First-principles data

Crystal & Space group & Functional & Result \\
\hline
tetragonal NaBi & P4/mmm, No. 123 & r²SCAN+rVV10 & mean Bader basin volume (Na) 10.1 Å³; mean Bader basin volume (Bi) 45.3 Å³ \\
rhombohedral Y$_4$PSe$_2$ & R-3m, No. 166 & r²SCAN+rVV10 & mean Bader basin volume (Y) 21.2 Å³; mean Bader basin volume (P) 29.5 Å³; mean Bader basin volume (Se) 31.3 Å³ \\
Hf5ZnBi3 & P63/mcm & r2SCAN meta-GGA & mean Bader basin volume (Hf) 17.2 Å³; mean Bader basin volume (Zn) 19.5 Å³; mean Bader basin volume (Bi) 29.3 Å³ \\
orthorhombic Ru$_5$AuGa$_6$ & Immm, No. 71 & r2SCAN meta-GGA & mean Bader basin volume (Ru) 16.4 Å³; mean Bader basin volume (Au) 18.3 Å³; mean Bader basin volume (Ga) 10.9 Å³ \\
tetragonal Pd$_6$AuAl & P4/mmm, No. 123 & r2SCAN meta-GGA & mean Bader basin volume (Pd) 16.0 Å³; mean Bader basin volume (Au) 17.4 Å³; mean Bader basin volume (Al) 6.8 Å³ \\
orthorhombic Ca$_2$Ir$_3$Al$_9$ & Cmcm, No. 63 & r2SCAN meta-GGA & mean Bader basin volume (Ca) 13.0 Å³; mean Bader basin volume (Ir) 39.9 Å³; mean Bader basin volume (Al) 10.0 Å³ \\
monoclinic MnCrS$_4$ & C2/m, No. 12 & r²SCAN+rVV10 & mean Bader basin volume (Mn) 8.9 Å³; mean Bader basin volume (Cr) 9.1 Å³; mean Bader basin volume (S) 21.7 Å³ \\
triclinic Tl$_2$HgBe$_2$Cl$_6$ & P-1, No. 2 & r²SCAN+rVV10 & mean Bader basin volume (Tl) 31.8 Å³; mean Bader basin volume (Hg) 38.0 Å³; mean Bader basin volume (Be) 1.8 Å³; mean Bader basin volume (Cl) 30.3 Å³ \\
UBN & Cmcm & r2SCAN meta-GGA & mean Bader basin volume (U) 17.1 Å³; mean Bader basin volume (B) 7.3 Å³; mean Bader basin volume (N) 11.3 Å³ \\
rhombohedral Y$_5$Co$_{19}$ & R-3m, No. 166 & r2SCAN meta-GGA & mean Bader basin volume (Y) 14.4 Å³; mean Bader basin volume (Co) 14.2 Å³ \\
Li4FeSbO6 & C2 & r²SCAN+U & mean Bader basin volume (Li) 3.0 Å³; mean Bader basin volume (Fe) 7.5 Å³; mean Bader basin volume (Sb) 8.7 Å³; mean Bader basin volume (O) 13.9 Å³ \\
orthorhombic AgAu$_6$Ga$_2$ & Amm2, No. 38 & r2SCAN meta-GGA & mean Bader basin volume (Ag) 15.8 Å³; mean Bader basin volume (Au) 19.0 Å³; mean Bader basin volume (Ga) 13.7 Å³ \\